Simulation summary

Within HSE06, Lu₂RhNi₃ [R3̄m] is found to have a compression modulus of 142 GPa.
Within PET-OMat-S (machine-learned potential), CaLaZn₂As₂ [P3̄m1] is found to have a compression modulus of 54 GPa.
Al₂GaP₃Ge₃S₃ [P31m] was studied in rVV10, where its compression modulus equals 36 GPa.
TePBr [P3m1] was studied in LDA, where its compression modulus equals 37 GPa.
Within SevenNet-l3i5+D3(BJ) (machine-learned potential), SrSn₂N₂ [R3̄m] (remark: doubtful: it relaxed to a cell whose proportions differ from the given one's by over 8%) is found to have a compression modulus of 72 GPa.
Within PET-MAD-S 1.6 (machine-learned potential), Zr₃CuAl₃Ge₂ [P6̄2m] is found to have a compression modulus of 125 GPa.
MgBe₂ZnS₄ [P4̄2m] was studied in PBEsol+U, where its compression modulus equals 81 GPa.
Within MACE-MPA-0 (machine-learned potential), Sr₂Li₂SiGe [P4mm] is found to have a compression modulus of 26 GPa.
Within PBEsol+D3, Sr2CaSbCl3 [P4/mmm] is found to have a compression modulus of 33 GPa.
GeHf₂C₃ [P3m1] was studied in PBEsol, where its compression modulus equals 159 GPa.
ordered Mg₀.₇₅Hg₀.₂₅S [P4̄3m] was studied in PBEsol, where its compression modulus equals 59 GPa.
Within r2SCAN, theta-aluminum oxide is found to have a compression modulus of 207 GPa. Measurements on Al2O3 (trigonal, R-3c) find a bulk modulus of 253 GPa.
Within EAM (force field), MgPd₅ [Cmmm] is found to have a compression modulus of 148 GPa.
TiMnIrSn [F4̄3m] was studied in PBEsol, where its compression modulus equals 220 GPa.
CsRbLi₂Hg₂Se₄ [Cmm2] was studied in PET-MAD-S 1.6 (machine-learned potential), where its compression modulus equals 18 GPa.
Ca₂RhLiN [P4/mmm] was studied in PBEsol, where its compression modulus equals 70 GPa.
Within PET-MAD-S 1.6 (machine-learned potential), BaCaCdSb₂ [Cmc2₁] is found to have a compression modulus of 36 GPa.
Within PET-OMat-S+D3(BJ) (machine-learned potential), Y₂S₂Se [Immm] is found to have a compression modulus of 54 GPa.
RbKZnO₂ [I4mm] was studied in PBEsol, where its compression modulus equals 30 GPa.
Within GAM, ScRuNiGa [F4̄3m] is found to have a compression modulus of 141 GPa.
VRuO4 [Cmmm] was studied in CHGNet 0.3.0 (machine-learned potential) (remark: doubtful: it relaxed to a cell whose proportions differ from the given one's by over 8%), where its compression modulus equals 180 GPa.
Within PBEsol, Zr3HfTi2Ge2Si [Amm2] is found to have a compression modulus of 140 GPa.
Within PBEsol, YRh3P [I4mm] is found to have a compression modulus of 188 GPa.
Within r2SCAN, Ti₂Ga₃N₅ [Imm2] is found to have a compression modulus of 195 GPa.
Within PET-MAD-S 1.6+D3(BJ) (machine-learned potential), CsCN [Pmmn] is found to have a compression modulus of 14 GPa.
Within r2SCAN, VAs₄ [C2/c] is found to have a compression modulus of 92 GPa.
Within MACE-MPA-0 (machine-learned potential), Zr3HfCN3 [P4mm] is found to have a compression modulus of 259 GPa.
CdLaYAl [F4̄3m] was studied in HSE06, where its compression modulus equals 57 GPa.
Within PET-OMat-S (machine-learned potential), Pd₅PtGe₃ [Amm2] is found to have a compression modulus of 151 GPa.
Within PET-MAD-S 1.6 (machine-learned potential), Rb₄SiCN₄ [C2/m] is found to have a compression modulus of 24 GPa.
MgHfRuPt [F4̄3m] was studied in PBEsol, where its compression modulus equals 180 GPa.
Within PBEsol, Cd2MgS2Te [P3m1] is found to have a compression modulus of 50 GPa.